Computed values

Task: estimate the DFT (r2SCAN) result for D022 HfAl3.
Answer: formation energy from the elements -0.42 eV per atom

Q: What does DFT (r2SCAN) give for the tantalum vanadium nitride TaVN (No. 129)?
A: The formation energy from the elements is -1.00 eV per atom.

Q: What does r2SCAN+rVV10 give for CoNi2Pt2 intermetallic (No. 12)?
A: The formation energy from the elements is -0.08 eV per atom.

Task: estimate the r2SCAN+U result for the sodium molybdenum oxide NaMoO2 (No. 166).
Answer: formation energy from the elements -1.98 eV per atom

Task: estimate the rev-vdW-DF2 result for WMoSe3S (No. 156).
Answer: formation energy from the elements -0.68 eV per atom

Q: What does r2SCANh give for the silver bismuth oxide AgBiO2 (No. 15)?
A: The formation energy from the elements is -0.77 eV per atom.

Task: estimate the r2SCAN+rVV10 result for Cd3Zn2TeSe4 (No. 44).
Answer: formation energy from the elements -0.70 eV per atom

Q: What does DFT (r2SCAN) give for the scandium beryllium silicide ScBeSi (No. 109)?
A: The formation energy from the elements is -0.61 eV per atom.

Task: estimate the DFT (r2SCAN) result for Hf2Ta6MoSn3 (Cccm).
Answer: formation energy from the elements -0.07 eV per atom

Task: estimate the DFT (r2SCAN) result for the silver cadmium tin sulfide Ag2CdSnS4 (No. 7).
Answer: formation energy from the elements -0.46 eV per atom
When Ag2CdSnS4 (phase not stated) is measured, the formation enthalpy is -0.4966 eV/atom (298 K).

Q: What does r2SCAN+rVV10 give for LiSi3As3 (No. 12)?
A: The formation energy from the elements is -0.23 eV per atom.

Q: What does r2SCAN+U give for the cadmium nickel oxide CdNiO3 (No. 148)?
A: The formation energy from the elements is -0.95 eV per atom.

Q: What does DFT (r2SCAN) give for TiBe2 intermetallic (No. 191) (non-spin-polarized)?
A: The formation energy from the elements is -0.16 eV per atom.

Q: What does r2SCAN+rVV10 give for PrPd2In intermetallic (No. 225)?
A: The formation energy from the elements is -0.75 eV per atom.

Task: estimate the r2SCAN+rVV10 result for the lead rhenium oxide PbRe2O6 (No. 166).
Answer: formation energy from the elements -1.66 eV per atom

Q: What does DFT (r2SCAN) give for Mg2InGa4 intermetallic (No. 44)?
A: The formation energy from the elements is -0.11 eV per atom.